crystal & space group & case & theory & remark & CBM effective mass [m₀] & experiment \\
\hline
orthorhombic Ge$_2$ZrSiO$_6$ & Amm2 & - & SCAN & - & 0.48 & - \\
monoclinic CdAl$_4$O$_7$ & C2/c & under uniaxial strain of +1.2% in the [100] direction & PBEsol & - & 0.39 & - \\
tetragonal Ge$_5$SiN$_8$ & I$\bar{4}$ & - & PBE+D3(BJ) & - & 0.25 & - \\
PbSe (lead selenide) & - & 2D form, uniaxially strained in-plane by +0.5%, normal to a shortest lattice vector & r2SCAN & - & 0.14 & - \\
cotunnite-type strontium hydride & - & - & PBE & - & 0.62 & - \\
CdGeO2 & P4mm & at 1 GPa & mBJ & - & 0.52 & - \\
KScHf2O6 & Amm2 & - & r2SCAN & doubtful & 2.27 & - \\
rhombohedral perovskite potassium niobate & - & +1% axial strain along [11$\bar{2}$0] at fixed cross-section & r2SCAN & - & 0.90 & - \\
vacancy-ordered double perovskite potassium hexabromoplatinate & - & 2 GPa & PBE & - & 0.40 & - \\
monoclinic Mg$_2$SnSiO$_6$ & Cm & - & vdW-DF-cx & - & 0.32 & - \\
orthorhombic perovskite BTO & - & - & GLLB-SC & - & 0.90 & BaTiO3 (P4mm): electron mass 6.5 m_e (n-type) \\
2H-WSSe & - & (0001) biaxial strain, ε$_∥$ = +2%, ε$_⊥$ = 0 & LDA & - & 0.52 & - \\
K2Li8NbSbO10 & P1 & - & PBEsol & - & 0.83 & - \\
monoclinic ScGaAl$_6$N$_8$ & C2/m & (100)-plane biaxial strain: +1.5% & mBJ & - & 0.86 & - \\
BiSbSeTe$_2$ & - & 2D form, +4.5% in-plane uniaxial strain perpendicular to the shortest lattice vector, other dimensions fixed & r2SCAN & - & 0.11 & - \\
Ge2N2O & Imm2 & - & PBE & - & 0.34 & - \\
monoclinic Y$_2$ScInN$_4$ & Cm & - & r2SCAN & - & 0.39 & - \\
orthorhombic Si$_3$N$_2$O$_3$ & Cmc2$_1$ & same cell size and shape as Ge$_3$N$_2$O$_3$ & LDA & - & 0.60 & - \\
tetragonal PbSrHf$_2$O$_6$ & I$\bar{4}$2m & - & PBE & doubtful & 0.47 & - \\
SbPbPO6 & P312 & - & PBE & - & 0.39 & - \\
trigonal Ge$_2$SbAlSe$_5$ & P3m1 & - & rev-vdW-DF2 & doubtful: the gap is so narrow that the bands may be inverted & 0.24 & - \\
alpha-Si3N4 & P31c & -0.75% biaxial strain in the (0001) plane & PBE & - & 0.71 & Si3N4 (amorphous): electron mass 0.5 m_e (film, approximate value) \\
24R-silicon carbide & R3m & - & GFN1-xTB (tight binding) & - & 0.58 & SiC (alpha, wurtzite, P63mc): electron mass 0.6 m_e (300 K) \\
BaAl2TiO6 & R32 & - & PBE & - & 1.04 & - \\
PdPtBr4 & Pc & - & LDA & doubtful & 0.32 & - \\
beta-quartz silica & - & under uniaxial strain of +0.75% in the [1$\bar{1}$00] direction & r2SCAN & - & 0.52 & SiO2 (amorphous): electron mass 0.5 m_e (film, tunnelling effective mass, thermally grown thin oxide, Fowler-Nordheim tunnelling) \\
monoclinic HfZrO$_4$ (HZO) & Pc & under uniaxial strain of +2.25% in the [001] direction & optB88-vdW & - & 1.74 & - \\
orthorhombic Y$_2$WO$_6$ (yttrium oxytungstate) & Cmce & - & rSCAN & doubtful & 0.47 & - \\
ZnHgBr4 & - & sheet, +1.2% biaxial strain in its plane & PBEsol & - & 0.44 & - \\
W2MoO9 & Cmmm & +1% biaxial strain in the (010) plane & PBE & doubtful: the gap is so narrow that the bands may be inverted & 0.23 & - \\
orthorhombic CaIn$_2$Se$_4$ & Aem2 & - & r2SCAN & - & 0.24 & - \\
rhombohedral MgCdSnGeO$_6$ & R3 & +2% axial strain along [1$\bar{1}$00] at fixed cross-section & r2SCAN & - & 0.25 & - \\